At the DFT (PBEsol) level, the band of the O-H stretch of OH bonded to Hf (the lower in wavenumber of 2 such; one mode per cell) at the reacting site after the step Hf-O-H* + SiH3(NiPr2) → Hf-O-SiH3* + HNiPr2 (earlier: HfCl4 binds at O-H and loses Cl as HCl, then H2O replaces the grafted group's Cl with OH, releasing HCl (three times)) on hydroxylated α-cristobalite SiO2(101) (single silanols, 4.9 OH/nm²) (slab model with a cell area of 1.6 nm²) (remark: such values missed their lab check in r2SCAN+rVV10; the product may have lower forms) shows a harmonic frequency ω of 3711 cm⁻¹.
According to ωB97M-V/SMD//B3LYP-D4, aqueous-phase Si–H scission by H2F3⁻ in the SiH(SiH3)2-H cluster model of Si (3 additional explicit H₂O, etchant at 1 mol L⁻¹, associative reaction path) (remark: this method missed its lab check) has a contribution of the gas-phase electronic energy to Δ‡G at T = 25 °C of 4.7 kJ/mol, a contribution of implicit solvation to the free energy of activation at 25 °C of 27.3 kJ/mol, a ΔZPE‡ at 25 °C of -1.9 kJ/mol, a thermal contribution to the activation enthalpy (excluding zero-point energy) at 25 °C of -0.2 kJ/mol and an entropic component of the activation free energy (−TΔS, 25 °C) of 50.6 kJ/mol.
At the CCSD(T)//PBE0-D3(BJ) level, the gas-phase reaction SnBr4 + H2S → SnBr3(SH) + HBr (remark: not checked against measurements) shows a reaction enthalpy change, ΔH_rxn (298 K) of 33.4 kJ/mol.
According to RPBE ΔSCF on r2SCAN+rVV10 geometries, a surface Ru atom (bonded to 6 Al and 4 Ru, and to S of the adsorbate; 0.1 Å above the adsorbate-free surface's top heavy atom; one of 2 alike) beside reacted COS (split into CO (on Ru) and S (on Al and Ru)) on clean RuAl(110) surface (adsorbed at a surface density of 1.00 × 10¹⁴ per cm²) (remark: its lab check passed, but had no case like this; other products may be lower) has a ΔBE(Ru 3d5/2) vs. the substrate peak of 0.30 eV.